First-principles data

harmonic transition-state theory on rev-vdW-DF2 predicts that the dissociation step *HCOOH → *HCO + *OH on the (10-11) facet of Ru (remark: this method missed its lab check on barriers) has a lg(k$_{fwd}$/s⁻¹) at 200 °C of 11.3, a lg(k$_{fwd}$/s⁻¹) at 300 °C of 11.7, a lg(k$_{fwd}$/s⁻¹) at 400 °C of 12.0, a log10 of the reverse rate constant in s⁻¹ at 300 °C, per site at unit coverages of 0.8 and a log10 of the reactive sticking probability at 300 °C of 0.0.